## RhGeTe3 in R-3, I on Te's site
r²SCAN+rVV10 with HSE06 band edges results
transition level ε(0/+) measured from the VBM: 0.54 eV
transition level ε(0/+) measured down from the CBM: 0.06 eV
transition level ε(-/0) measured from the VBM: 0.56 eV
transition level ε(-/0) measured down from the CBM: 0.04 eV

## AgAuTeSe3 in P21/m, O on Se's site, site 4f at 0.06 0.01 0.29, in the growth that favours it most
r²SCAN+rVV10 with HSE06 band edges results
defect formation energy at the valence band maximum (q = 0): 1.68 eV
defect formation energy at the valence band maximum (q = -2): 2.95 eV

## Dy-Au-Al compound DyAu3Al7 in R-3c, No. 167, (0001)-oriented surface, terminated by Dy over 3 Al and, on the other side, terminated by 3 Al over Au3Al
r²SCAN results
avg. surface energy γ$_{s}$: 1.64 J m-2
mean direction-averaged surface stress (tensile positive): 1.3 N/m

## orthorhombic AgBi$_{2}$InS$_{5}$ in Cmc2$_{1}$, In$_{Bi}$, site 4a at 0 0.35 0.28
r²SCAN with HSE06 band edges results
remark: further charges may be stable
number of unpaired electrons (q = 0): 0.00
number of unpaired electrons (q = -1): 1
number of unpaired electrons (q = -2): 0.00

## monoclinic TaVO$_{5}$ in P2$_{1}$/c, F$_{O}$, site 4e at 0.01 0.52 0.26, in the growth that favours it most
r²SCAN with HSE06 band edges results
remark: further charges may be stable
defect formation energy with E$_{F}$ halfway between the VBM and CBM: -0.85 eV

## rutile SnO$_{2}$ in P4$_{2}$/mnm, F$_{O}$-N$_{O}$ associate
PBE0 results
E$_{b}$ (F$_{O}^{•}$ + N$_{O}^{×}$ ⇌ (F$_{O}$-N$_{O}$)$^{•}$, isolated defects minus complex): 0.14 eV
E$_{b}$ (F$_{O}^{•}$ + N$_{O}$′ ⇌ (F$_{O}$-N$_{O}$)$^{×}$, isolated defects minus complex): 0.73 eV

## zinc-blende InP, Mg$_{In}$-V$_{P}$ associate
HSE06 results
transition level ε(0/2+) measured from the VBM: 0.50 eV
transition level ε(0/2+) measured down from the CBM: 0.85 eV

## triclinic C$_{17}$H$_{16}$N$_{2}$ in P$\bar{1}$, excess electron self-trapped as a small polaron
r²SCAN+rVV10 results
stabilisation energy of the self-trapped state: 0.16 eV
level position below the CBM: 0.41 eV
lattice distortion energy: 0.25 eV